Calculated properties

When HfSnO4 [Cmmm, no. 65] (+3% (001) biaxial strain, out-of-plane dimension fixed) is calculated with LDA, the energy relative to the unstrained cell is 28.92 meV/atom and the mean in-plane stress, positive in tension is 11.85 GPa.

We ran LDA on Pb4C3Ge [P3m1, no. 156] (remark: doubtful: it includes the strain energy of another functional's geometry) and found that its energy of formation is 1.36 eV/atom.